Calculated properties

HfAgKSeS2 (No. 11) | r2SCAN + spin-orbit coupling | valence spin splitting: 0.00 meV | valence spin splitting coefficient α: 0.00 eV Å | conduction spin splitting: 0.00 meV | conduction spin splitting coefficient α: 0.00 eV Å